DFT results

[DFT-HSE06] cubic ZrRuIrAl (space group F-43m, #216), palladium-for-ruthenium substitution (Pd_Ru), 1-in-8 replacement: theoretical E_gap (HOMO-LUMO) = 0.000 eV
[DFT-HSE06] hexagonal YbNiAl (space group P-62m, #189), (10-10) facet, slab thickness = 5.7 Å: WF = 2.89 eV